{"compound": "a-SiO2 at a surface coverage of 4.1 OH/nm²", "system": "reaction O-H* + SiMe2Cl2 → O-SiMe2Cl* + HCl (first ligand exchange), calculated in a cell of 1.45 square nanometers", "method": "rev-vdW-DF2//r2SCAN+rVV10", "remark": "not checked against measurements; one patch of a glass that a learned potential made", "binding energy of the reactant to the surface (negative if bound) [eV]": -0.79, "overall reaction energy ΔE (isolated reactants → isolated products) [eV]": -0.31, "reaction energy at the best site found, after byproduct desorption and relative to the separated reactants [eV]": -0.57, "ΔE (separated reactants → adsorbed products, before desorption) [eV]": -0.60, "energy required to desorb the gaseous product [eV]": 0.30}
{"compound": "Si(110), with one H on each top Si atom", "system": "etch step F2(g) → F (on a further Si and its neighbour Si) + F (on the site's own Si), with the surface's Si-Si parted (the first reaction of F2 near the Si-Si chain bond of (*Si)(*SiH)SiF2; once the site has reacted with 1 HF), 1.25 nm² cell", "method": "HSE06-D3(BJ)//r2SCAN+rVV10 with a ωB97M-V cluster correction", "remark": "not checked against measurements; its electronic state is in doubt", "adsorption energy ΔE_ads of the unreacted species (more negative = more strongly bound) [eV]": -0.08}
{"compound": "unpassivated Ge(100) p(2×2) surface with buckled dimers", "system": "reaction H2O → OH* + H* (dissociative adsorption), cell cross-section 1.28 nm² parallel to the surface", "method": "r2SCAN+rVV10", "remark": "not checked against measurements", "E_ads of the unreacted molecule (negative = bound) [eV]": -0.65, "reaction energy from separated reactants to product [eV]": -1.09, "energy of the product at the best site found, relative to the separated reactants [eV]": -1.29}
{"compound": "α-Al2O3(0001), hydroxylated, 15.3 bridging OH groups/nm²", "system": "reaction Cr(CO)6 → Cr(CO)5* + CO (neutral ligand's displacement), cell cross-section 1.37 nm² parallel to the surface", "method": "RPBE//r2SCAN+rVV10", "remark": "not checked against measurements", "E_ads of the unreacted molecule (negative = bound) [eV]": 0.16, "reaction energy ΔE, separated reactants → separated products [eV]": 1.69, "reaction energy ΔE, separated reactants → adsorbed products (before desorption) [eV]": 1.79, "ΔE_des of the gaseous product [eV]": -0.10}
{"compound": "fluorinated (111) surface of cubic bixbyite In2O3, 3.4 F atoms/nm²", "system": "ligand transfer F* + HCl → Cl* + HF, which hands Cl to a top In atom (originally bonded to 3 O and 3 F), simulation cell with a 1.78 nm² cross-section parallel to the surface", "method": "rev-vdW-DF2//r2SCAN+rVV10", "remark": "not checked against measurements; the reagent may bind far more strongly at the surface's O", "adsorption energy E_ads prior to reaction, with negative values for exothermic adsorption [eV]": -0.17}
{"compound": "β-Si3N4(0001) with 6.0 NH2 and 6.0 NH per nm²", "system": "etch step (*N)SiF3 + COF2(g) → *N(COF) + SiF4(g) (COF2 breaking the last Si-N back bond; once the site has reacted with 2 HF; the site also has a dative bond), 1.50 nm² cell", "method": "HSE06-D3(BJ)//r2SCAN+rVV10", "remark": "not checked against measurements; the reference surface relaxed to a lower form", "adsorption energy ΔE_ads of the unreacted species (more negative = more strongly bound) [eV]": -0.36, "E(separated products) − E(separated reactants) at the best site found [eV]": -0.94}
{"compound": "HfF4(100)", "system": "ligand transfer F* + BF2Cl → Cl* + BF3, which hands Cl to a top Hf atom (originally bonded to 6 F), simulation cell with a 1.52 nm² cross-section parallel to the surface", "method": "HSE06-D3(BJ)//r2SCAN+rVV10", "remark": "not checked against measurements", "adsorption energy E_ads prior to reaction, with negative values for exothermic adsorption [eV]": -0.61, "overall reaction energy, separated reactants to separated products [eV]": -0.46, "reaction energy before product desorption, relative to the separated reactants [eV]": -0.58, "energy change on desorption of the gaseous product [eV]": 0.12}
{"compound": "amorphous Ta2O5 with 4.7 OH per nm²", "system": "reaction O-H* + Ta(NtBu)(NEt2)3 → O-Ta(NtBu)(NEt2)2* + HNEt2 (first ligand exchange), 1.27 nm² cell", "method": "HSE06-D3(BJ)//r2SCAN+rVV10", "remark": "not checked against measurements; one patch of a glass that a learned potential made", "E_ads of the unreacted molecule (negative = bound) [eV]": -1.88, "reaction energy ΔE, separated reactants → separated products [eV]": -2.16, "E(separated products, best site found) − E(separated reactants) [eV]": -2.39, "reaction energy ΔE, separated reactants → adsorbed products (before desorption) [eV]": -2.86, "ΔE_des of the gaseous product [eV]": 0.69}
{"compound": "monoclinic HfO2(-111), bare", "system": "reaction SiH4 → SiH3* + H* (dissociative adsorption), calculated in a cell of 1.31 square nanometers", "method": "rev-vdW-DF2//r2SCAN+rVV10", "remark": "not checked against measurements", "binding energy of the reactant to the surface (negative if bound) [eV]": -0.57, "reaction energy ΔE (separated reactants → product) [eV]": -0.57, "reaction energy referenced to the separated reactants, for the most favourable site found [eV]": -0.71}
{"compound": "diamond(100)-(2×1), with one H on each dimer atom", "system": "etch step (*C)2(*CH)CH + CF3(g) → (*C)2(*CH)C• + CHF3(g) (CF3• taking H), 1.01 nm² cell", "method": "HSE06-D3(BJ)//r2SCAN+rVV10 with a ωB97M-V cluster correction", "remark": "not checked against measurements", "adsorption energy ΔE_ads of the unreacted species (more negative = more strongly bound) [eV]": -0.13, "overall reaction energy (isolated reactants to isolated products) [eV]": -0.08, "energy of the adsorbed products relative to the separated reactants [eV]": -0.33, "E_des of the gaseous product [eV]": 0.25}
{"compound": "clean GaAs(111)A-(2×2) surface", "system": "reaction H2O(g) → OH* + H* (dissociative adsorption; OH goes to the Ga atom and H to the As atom) at two bonded surface atoms (bare Ga and bare As), cell cross-section 1.66 nm² parallel to the surface", "method": "rev-vdW-DF2//r2SCAN+rVV10", "remark": "not checked against measurements", "E_ads of the unreacted molecule (negative = bound) [eV]": -0.38, "reaction energy from separated reactants to product [eV]": 0.00}
{"compound": "fluorinated (-111)-oriented slab of monoclinic ZrO2 with 18.0 × 10¹⁴ fluorine atoms per cm²", "system": "ligand transfer F* + SiCl3(CH3) → Cl* + SiFCl2(CH3), which hands Cl to a top Zr atom (originally bonded to 5 F and 3 O), simulation cell with a 1.33 nm² cross-section parallel to the surface", "method": "ωB97M-V//r2SCAN+rVV10", "remark": "not checked against measurements; the starting site has a lower form; the surface is metastable, as it has a lower form", "adsorption energy E_ads prior to reaction, with negative values for exothermic adsorption [eV]": -0.57, "overall reaction energy, separated reactants to separated products [eV]": -0.10, "reaction energy before product desorption, relative to the separated reactants [eV]": -0.37, "energy change on desorption of the gaseous product [eV]": 0.27}
{"compound": "β-ZrF4 (100) facet", "system": "ligand transfer F* + Al(C2H5)3 → C2H5* + AlF(C2H5)2, which hands C2H5 to a top Zr atom (originally bonded to 6 F), simulation cell with a 1.54 nm² cross-section parallel to the surface", "method": "RPBE//r2SCAN+rVV10", "remark": "not checked against measurements", "adsorption energy E_ads prior to reaction, with negative values for exothermic adsorption [eV]": 0.80, "reaction energy before product desorption, relative to the separated reactants [eV]": 0.38, "E_rxn for the most stable form of the surface found, isolated reactants to isolated products [eV]": 0.38}
{"compound": "bare AlN film surface, (10-10) orientation", "system": "reaction H2 → H* + H* (dissociative adsorption), cell cross-section 0.93 nm² parallel to the surface", "method": "rev-vdW-DF2//r2SCAN+rVV10", "remark": "not checked against measurements", "E_ads of the unreacted molecule (negative = bound) [eV]": -0.22, "reaction energy from separated reactants to product [eV]": -1.25, "energy of the product at the best site found, relative to the separated reactants [eV]": -1.56}